First-principles data

[a mean-field microkinetic model on RPBE//rev-vdW-DF2 (worse than guessing on published processes)] Mo growth on the Mo(110) surface by thermal ALD with HMoCp(CO)3/CH₃CH(CH₃)OH cycles, doses: 10 Pa for 2 s then 100 Pa for 10 s, with 5 s purges (remark: this model missed its lab check; the model has no sink for the precursor's carbon, so any that stays limits growth; no growth of Mo, with solid C favoured; that may be false, as this functional puts deposition too far uphill; the precursor alone deposits more if its residues can form a compound): net Mo growth per cycle (300 °C) = 0.00 atoms/nm²